First-principles data

Compound & Space group & System & Theory & Remark & Result \\
\hline
(11-20) GaNiV surface & No. 194 & 8.2 Å film & PET-OMAD-S (machine-learned potential) & - & surface formation energy 1.99 J/m^2 \\
AlAg2Mn2S6 & No. 12 & - & DFT-PBEsol & without LO-TO splitting & highest phonon wavenumber at q = 0 (without LO–TO splitting) 428 1/cm \\
Ni5Ru2Ge2Si2 & No. 156 & manganese incorporated on the nickel sublattice (next to 1 Ge, 3 Ni, 6 Ru and 4 Si), 1 in 15 & DFT-PBEsol & doubtful & substitutional energy 0.57 eV \\
Ti2Co3Si & P63/mmc & (10-10) surface, 12.4 Å film & HISS & - & calculated E_g 0.00 eV \\
(001) VZr2N2 surface & No. 12 & 11.0 Å film & DFT (r2SCAN) & - & electronic density of states near the Fermi level (within about 0.2 eV) 0.477 states/eV per atom; spin polarization near E_F 34.19 % \\
Mg2LaPt2 & I4/mmm & Co substituting for Pt, 1 in 10 & hybrid DFT (HSE06) & - & electronic density of states near the Fermi level (within about 0.4 eV) 0.400 states/eV per atom \\
CdPbOCl2 & No. 14 & neutral chlorine vacancy (2-fold site), 40-atom cell, from the pure elements & DFT (LDA) & doubtful: it includes the strain energy of another functional's geometry & E_f 3.64 eV \\
SnCuCoSc & No. 216 & neutral cobalt-on-scandium antisite defect, 32-atom cell, from the pure elements & DFT-PBEsol & - & E_f 1.98 eV \\
Ti4SnTe8 & I-4m2 & neutral Te vacancy (3-fold site), 26-atom cell & hybrid DFT (HSE06) & - & electronic density of states near the Fermi level (within about 0.4 eV) 0.114 states/eV per atom; spin polarization near E_F 39.29 %; net spin magnetisation per cell 7.366 μB; max. atomic spin moment m_s 1.021 μB \\
filled β-manganese Co2Mo3N & - & neutral nitrogen vacancy, 24-atom cell, from the pure elements & DFT-PBEsol & - & E_f 2.27 eV \\
Rh2LaP2 & No. 139 & neutral phosphorus-on-rhodium antisite defect (4-fold site), 30-atom cell & DFT (r2SCAN) & - & avg. 1NN radial relaxation around the defect (+ outward, − inward) 0.204 angstrom; maximum host-atom displacement Δr_max 0.232 angstrom \\
(110) AlRhRuTi surface & No. 216 & 4.3 Å film & WC & - & work function φ 4.70 eV \\
In2PSb & P21/m & (010) surface, 5.5 Å film & DFT-PBEsol & - & electronic density of states near the Fermi level (within about 0.2 eV) 0.524 states/eV per atom \\
Hf2Te3 & No. 148 & phosphorus incorporated on the tellurium sublattice, 1 in 18 & PET-OMAD-S (machine-learned potential) & - & substitutional energy -0.28 eV \\
CsBeBr3 & Cmc21 & (010) surface, 21.4 Å film & TM & doubtful: the cells may differ in a second way, such as a distortion that only some of them made, so their differences needn't come from the stated change & E_vac − E_CBM 1.83 eV \\
Pt2TaS2Se4 & No. 8 & two-dimensional structure, 2 layers & rVV10 & - & electronic density of states near the Fermi level (within about 0.2 eV) 0.470 states/eV per atom \\
Al2PAs & R-3m & (11-20) surface, 3.6 Å film & DFT-PBEsol & - & ionization potential 4.55 eV \\
Cs2LiSb & Cmcm & (010) surface, 21.8 Å film & DFT (r2SCAN) & - & calculated smallest valence-to-conduction band gap at the same k-point 0.456 eV \\
Ga2CuPd3 & No. 123 & platinum incorporated on the copper sublattice, 1 in 4 & DFT-PBEsol & - & substitutional energy 0.18 eV \\
ScZn2Ge & P4/mmm & neutral H interstitial, 32-atom cell, from the pure elements & DFT (r2SCAN) & doubtful & E_f 0.33 eV \\
(0001) In2Cu3 surface & No. 164 & 16.1 Å film & vdW-DF3-opt1 & - & electronic density of states near the Fermi level (within about 0.2 eV) 0.361 states/eV per atom \\
Ga4Co2Hf3 & No. 143 & neutral gallium-on-hafnium antisite defect, 27-atom cell & r2SCAN+SOC & - & electronic density of states near the Fermi level (within about 0.4 eV) 0.484 states/eV per atom \\
LiNbO3-type SnZnO3 & - & germanium incorporated on the oxygen sublattice, 1 in 24 & hybrid DFT (HSE06) & - & cell length a 5.373 angstrom; lattice parameter c 14.22 angstrom; volume change per atom 5.431 % \\
(0001) Nb2Ta2Hf surface & No. 166 & 9.5 Å film & DFT-PBEsol & - & work function φ 4.09 eV \\